Computed values

At the r²SCAN+rVV10//rev-vdW-DF2 level, Rh(CH2CHCH2)(CO)2* → Rh(CH2CHCH)(CO)2* + H* on Rh(211) precovered with 7.5 NH/nm² (surface cell area 1.07 nm²) (remark: the same calculation in rev-vdW-DF2 missed its lab check on clean surfaces' barriers; the layer rearranges into a higher form than its reference, and a lower one may exist; the slab's lower magnetic state isn't used; it binds differently on the clean surface) shows a transition-state destabilization relative to the clean surface, both energies referenced to the gas (positive = less stable) of 2.86 eV.

At the r²SCAN+rVV10//rev-vdW-DF2 level, the reaction CO* → C* + O* on Mo(110) precovered with 2.3 acac per nm² (1.75 nm² cell, acac: acetylacetonate) (remark: the same calculation in rev-vdW-DF2 missed its lab check on clean surfaces' barriers; the layer has a lower arrangement that the search missed; the clean surface's cell may differ in width) shows a transition-state destabilization relative to the clean surface, both energies referenced to the gas (positive = less stable) of -0.11 eV.

According to r²SCAN+rVV10//rev-vdW-DF2, the reaction Ru(Me-amd)2(CO)2* → Ru(Me-amd)(CO)2* + Me-amd* on Ru(0001) precovered with 4.4 C2H5 per nm² (1.59 nm² cell, Me-amd: N,N'-dimethylacetamidinate) (remark: the same calculation in rev-vdW-DF2 missed its lab check on clean surfaces' barriers; the layer rearranges into a higher form than its reference, and a lower one may exist; the search may have missed a lower arrangement of the layer; the clean surface was searched harder than the layer; DFT didn't follow the whole path; it binds differently on the clean surface) has a transition-state destabilization relative to the clean surface, both energies referenced to the gas (positive = less stable) of 3.03 eV.